Simulation summary

crystal, symmetry, theory, result
K₂MgSiTe₄, I-42m, r2SCAN, crystallographic density Dx 3.99 g/cm³; cohesive energy Ec 3.03 eV per atom
ZnGaPS, R3m, r²SCAN+rVV10, ΔHf -0.72 eV per atom